CCSD(T)//ωB97X-D3(BJ) predicts that dissociative electron ionisation of an isolated WF2Cl3 molecule into WF2Cl2⁺, atomic chlorine and 2 outgoing electrons (remark: not checked against measurements) has a thermochemical threshold energy at 0 K of 11.55 eV.
CCSD(T)//ωB97X-D3(BJ) predicts that the gas-phase dissociative ionization e⁻ + TeMe(vinyl) → Te(vinyl) + CH3⁺ + 2 e⁻ (remark: not checked against measurements) has a thermochemical threshold energy at 0 K of 12.02 eV.
ωB97M-V//ωB97X-D3(BJ) predicts that the EI fragmentation RuBr(CO)2 + e⁻ → [CO]⁺ + RuBr(CO) + 2e⁻ (gas phase) (remark: not checked against measurements; a ground state's spin is unsure) has a thermochemical threshold energy at 0 K of 16.19 eV.
B2GP-PLYP-D3(BJ)//ωB97X-D3(BJ) predicts that the gas-phase dissociative ionization e⁻ + SiCl3(OMe) → SiCl3 + OCH3⁺ (rearranged) + 2 e⁻ (remark: not checked against measurements) has a thermochemical threshold energy at 0 K of 12.19 eV.
PBE0-D3(BJ)//ωB97X-D3(BJ) gives the gas-phase ion-pair formation e⁻ + SiPh(OMe)3 → SiPh(OMe)2⁺ + OCH3⁻ + e⁻ (remark: not checked against measurements) a thermochemical threshold energy at 0 K of 9.30 eV.
PBE0-D3(BJ)//ωB97X-D3(BJ) predicts that dissociative ionization of gaseous RuF2(CO) to RuF2⁺ + CO + 2e⁻ by electron impact (remark: not checked against measurements) has a thermochemical threshold energy at 0 K of 11.52 eV.
ωB97M-V//ωB97X-D3(BJ) gives the gas-phase DEA reaction TaF3(NH2) + e⁻ → TaF2(NH2)⁻ + F (remark: not checked against measurements) a thermochemical threshold energy at 0 K of 5.21 eV.
PBE0-D3(BJ)//ωB97X-D3(BJ) gives the gas-phase dissociative electron attachment e⁻ + Hf(NH2)(NMe2)3 → Hf(NMe2)3⁻ + NH2 (remark: not checked against measurements) a thermochemical threshold energy at 0 K of 4.37 eV.
PBE0-D3(BJ)//ωB97X-D3(BJ) gives the gas-phase ion-pair formation e⁻ + Cl2 → Cl⁺ + Cl⁻ + e⁻ (parent molecule: chlorine) (remark: not checked against measurements) a thermochemical threshold energy at 0 K of 11.94 eV.
r2SCAN-D4//ωB97X-D3(BJ) predicts that the electron-impact fragmentation of C2F3I gas into the cation C2F3⁺ and the atomic anion I⁻ (parent molecule: trifluoroiodoethylene) (remark: not checked against measurements; a ground state's spin is unsure) has a thermochemical threshold energy at 0 K of 9.48 eV.
B2GP-PLYP-D3(BJ)//ωB97X-D3(BJ) gives the gas-phase ion-pair formation e⁻ + SnMe2I → SnMeI⁺ + CH3⁻ + e⁻ (remark: not checked against measurements) a thermochemical threshold energy at 0 K of 9.57 eV.
CCSD(T)//ωB97X-D3(BJ) predicts that the electron-impact fragmentation of IrCl2(OH) gas into the cation IrCl(OH)⁺ and the atomic anion Cl⁻ (remark: not checked against measurements; a ground state's spin is unsure) has a thermochemical threshold energy at 0 K of 8.56 eV.
PBE0-D3(BJ)//ωB97X-D3(BJ) predicts that the gas-phase dissociative electron attachment e⁻ + MoO2Cl(OtBu) → MoO2(OtBu) + Cl⁻ (remark: not checked against measurements) has a thermochemical threshold energy at 0 K of 0.79 eV.
B2GP-PLYP-D3(BJ)//ωB97X-D3(BJ) predicts that the gas-phase dissociative electron attachment e⁻ + HfCp2(OH) → HfCp(OH)⁻ + Cp (remark: not checked against measurements; spin-contaminated) has a thermochemical threshold energy at 0 K of 4.31 eV.
B2GP-PLYP-D3(BJ)//ωB97X-D3(BJ) predicts that the gas-phase dissociative electron attachment e⁻ + SiH3(CH2SiMe3) → SiH3 + CH2SiMe3⁻ (remark: not checked against measurements) has a thermochemical threshold energy at 0 K of 2.92 eV.
r2SCAN-D4//ωB97X-D3(BJ) gives the gas-phase dissociative ionization e⁻ + MoCp(CO)2(NO) → MoCp(CO)2 + NO⁺ + 2 e⁻ (remark: not checked against measurements) a thermochemical threshold energy at 0 K of 13.37 eV.